compound & space group & system & method & remark & result \\
\hline
intermetallic YAg$_2$Al & #225 & - & r2SCAN+rVV10 & - & average DOS within approximately ±0.2 eV of the Fermi level 0.336 states/eV per atom; mean Fermi speed 7.152 10⁵ m/s \\
tin hafnium molybdenum sulfide SnHf$_2$MoS$_8$ & #12 & neutral S-site vacancy (V$_\text{S}$) (next to 2 Hf and 1 Mo), 24-atom supercell, elemental reference states & PET-MAD-S 1.6 (machine-learned potential) & - & E$_f$ 2.15 eV \\
intermetallic La$_2$Pd$_2$Sn & #127 & (101) surface, 12.2 Å thin film & HSE06 & - & calculated energy band gap 0.00 eV \\
Pt$_2$Te$_2$Se$_3$S$_5$ & #1 & - & HSE06 & - & calculated energy band gap 0.64 eV \\
BaP2O4H4 & Ccce & neutral O vacancy, 44-atom cell, from the pure elements & HSE06+D3(BJ) & doubtful: it includes the strain energy of another functional's geometry & E$_f$ 4.43 eV \\
Cs$_2$RhF$_4$Cl$_2$ & #139 & (100) surface, 6.9 Å thin film & r2SCAN & - & net magnetization 0.11 Bohr magnetons per atom \\
CsIBr2 & R-3m & (11-20) surface, 9.6 Å film & WC & - & calculated energy band gap 1.75 eV \\
AcAt$_3$ & - & (0001) surface slab, approximately 12 Å thick, with I on the outermost At sites & sX-LDA & - & calculated energy band gap 2.97 eV \\
Au4Zn3In & Pmma & Al substituting for In, 1 in 4 & PBEsol & - & average distance from the dopant site to its 14 nearest neighbors 2.926 angstrom; relative change in mean atomic volume -1.300 % \\
lead tin sulfide Pb$_3$SnS$_4$ & #166 & neutral Sn-on-Pb antisite (Sn$_\text{Pb}$) (site 1 of 2), 32-site supercell & r2SCAN & - & average displacement of first-nearest-neighbor atoms away from the defect site -0.052 angstrom; maximum change in position of a host atom 0.198 angstrom \\
D022 VPd$_3$ & #139 & - & PBEsol+SOC & not the ground state & average DOS within approximately ±0.2 eV of the Fermi level 0.836 states/eV per atom; largest local spin magnetic moment μ$_{spin}$ 0.356 Bohr magnetons; largest magnitude of the atomic orbital moment μ$_L$ 0.007 Bohr magnetons \\
MnPt14Pd & P4/mmm & neutral Pt vacancy (site 2 of 5), 32-atom cell & PBEsol & doubtful & total magnetic moment per cell 9.788 Bohr magnetons \\
ordered Sn$_{0.75}$Ge$_{0.25}$Se & #36 & - & evGW0@PBEsol & - & calculated energy band gap 0.99 eV \\
Sr2Sc2Bi2S & I4/mmm & (100) surface, 12.2 Å film & LDA & doubtful: it includes the strain energy of another functional's geometry & surface energy σ 0.85 J/m^2 \\
zirconium titanium nitride Zr$_2$TiN & #71 & neutral native Ti interstitial (Ti$_\text{i}$), 36-atom supercell, elemental reference states & HSE06 & doubtful: it includes the strain energy of another functional's geometry & E$_f$ 4.38 eV \\
intermetallic Zr$_6$PdBi$_2$ & #157 & Sn substituting for Bi (Sn$_\text{Bi}$), 1-in-6 replacement & r2SCAN & - & a 7.956 angstrom; c 3.716 angstrom; average distance from the dopant site to its 9 nearest neighbors 3.027 angstrom; relative change in mean atomic volume -0.476 % \\